Simulation summary

compound	case	functional	remark	harmonic freq. (intensity-weighted avg.) [cm⁻¹]
α-cristobalite SiO₂(101) with a single-silanol density of 4.9 nm⁻²	band of the symmetric C-H stretch of CH3 bonded to N (6 modes per cell) at the reacting site after the step B-O-H* + Hf(NMe2)4 → B-O-Hf(NMe2)3* + HNMe2 (earlier: BCl3 binds at O-H and loses Cl as HCl, then H2O replaces the grafted group's Cl with OH, releasing HCl (twice)), slab model with a cell area of 1.6 nm²	rev-vdW-DF2	such values missed their lab check in r2SCAN+rVV10; the product may have lower forms	2858